DFT results

PBE run on trigonal C1 N1 Nb2 [No. 156] finished: formation enthalpy = -0.39 eV atom⁻¹
r2SCAN run on η2-AlCu (remark: doubtful: it includes the strain energy of another functional's geometry) finished: formation enthalpy = -0.24 eV atom⁻¹; vs measured: formation enthalpy = -9.5 kcal/mol (298 K)
PET-MAD-S 1.6 (machine-learned potential) run on cubic Al3 In1 N4 [No. 221] finished: formation enthalpy = -0.87 eV atom⁻¹
PBE run on B2 AlRu finished: formation enthalpy = -0.64 eV atom⁻¹; vs measured: formation enthalpy = -120 kJ/mol, or -0.64 eV/atom
PBE run on monoclinic zirconium titanate [No. 4] (remark: doubtful: it includes the strain energy of another functional's geometry) finished: formation enthalpy = -3.18 eV atom⁻¹; vs measured: ZrTiO4 (Pbcn): formation enthalpy = -2024.1 kJ/mol (298 K)
r2SCAN run on WSSe [P-3m1], sheet, 1 layer (remark: doubtful: it includes the strain energy of another functional's geometry) finished: formation enthalpy = -0.73 eV atom⁻¹
PBE+D3(BJ) run on monoclinic Ga1 In5 S1 Se5 [No. 8], nanosheet, 1-layer slab finished: formation enthalpy = -0.45 eV atom⁻¹
RPBE run on HfTiNb4Mn2P4 [Pm] (remark: doubtful: it includes the strain energy of another functional's geometry) finished: formation enthalpy = -0.77 eV atom⁻¹
r2SCAN run on CaCu2Pt3 [Cmmm] finished: formation enthalpy = -0.51 eV atom⁻¹
rVV10 run on rhombohedral GST124 [No. 160] finished: formation enthalpy = -0.11 eV atom⁻¹; vs measured: GeSb2Te4 (layered tetradymite-like, R-3m): formation enthalpy = -79.14 kJ/mol (298 K, silver-saturated, extrapolated from 455-505 K, EMF of galvanic cells)
PET-OMAD-S+D3(BJ) (machine-learned potential) run on monoclinic Pt1 S2 Se4 Sn2 [No. 8] finished: formation enthalpy = -0.45 eV atom⁻¹
r2SCAN run on tetragonal hafnium silicon selenide [No. 129] finished: formation enthalpy = -1.10 eV atom⁻¹
PW91 run on orthorhombic Si2 Ti1 Zr1 [No. 26] (remark: doubtful: it includes the strain energy of another functional's geometry) finished: formation enthalpy = -0.79 eV atom⁻¹
PBEsol run on orthorhombic Mg1 O2 Zn1 [No. 59] finished: formation enthalpy = -2.11 eV atom⁻¹
r2SCAN+D3(BJ)-ATM run on orthorhombic As1 In4 P2 Sb1 [No. 25] finished: formation enthalpy = -0.29 eV atom⁻¹
SCAN run on CsCrAsPTe7 [P1] (remark: doubtful: it includes the strain energy of another functional's geometry) finished: formation enthalpy = -0.22 eV atom⁻¹
PBE run on monoclinic Cd1 O3 Sn2 [No. 8] finished: formation enthalpy = -1.19 eV atom⁻¹
rev-vdW-DF2 run on monoclinic Ga1 S3 Sb3 Se1 Te2 [No. 8] finished: formation enthalpy = -0.28 eV atom⁻¹
PET-OMat-S (machine-learned potential) run on monoclinic Hf1 S2 Te1 [No. 11] (remark: doubtful: it includes the strain energy of another functional's geometry) finished: formation enthalpy = -1.03 eV atom⁻¹
PBEsol run on orthorhombic Al1 Ga1 P2 [No. 26] finished: formation enthalpy = -0.49 eV atom⁻¹
PET-OMat-S (machine-learned potential) run on monoclinic Se4 Te2 Ti2 Zr1 [No. 12] (remark: doubtful: it includes the strain energy of another functional's geometry) finished: formation enthalpy = -1.04 eV atom⁻¹
PBE run on trigonal Ba1 O9 Sr2 Ti3 [No. 164] (remark: doubtful: it includes the strain energy of another functional's geometry) finished: formation enthalpy = -3.08 eV atom⁻¹
MACE-MPA-0 (machine-learned potential) run on orthorhombic Co2 Fe5 [No. 69] finished: formation enthalpy = 0.00 eV atom⁻¹
r2SCAN run on thortveitite-type manganese pyrovanadate (remark: not the ground state) finished: formation enthalpy = -2.43 eV atom⁻¹
PET-OMat-S (machine-learned potential) run on rhombohedral Al2 N1 P1 [No. 166] finished: formation enthalpy = -0.48 eV atom⁻¹
PBE+D3(BJ) run on orthorhombic antimony triselenide [No. 62], nanosheet, 1-layer slab finished: formation enthalpy = -0.13 eV atom⁻¹
PET-MAD-S 1.6 (machine-learned potential) run on WMoTeSe3, sheet finished: formation enthalpy = -0.54 eV atom⁻¹
PBEsol run on Zr2ScN3 [Immm] finished: formation enthalpy = -2.05 eV atom⁻¹
PBEsol run on hexagonal Hf1 Zr1 [No. 187] (remark: doubtful: it includes the strain energy of another functional's geometry) finished: formation enthalpy = 0.01 eV atom⁻¹
PBE run on cubic Cd1 In4 Mg1 O8 [No. 216] (remark: doubtful: it includes the strain energy of another functional's geometry) finished: formation enthalpy = -1.65 eV atom⁻¹
AM05 run on rhombohedral Ge1 Os4 Sn3 [No. 146] finished: formation enthalpy = 0.33 eV atom⁻¹
PBE+D3(BJ) run on rhombohedral Hg2 S4 Se1 Zn3 [No. 160] (remark: doubtful: it includes the strain energy of another functional's geometry) finished: formation enthalpy = -0.53 eV atom⁻¹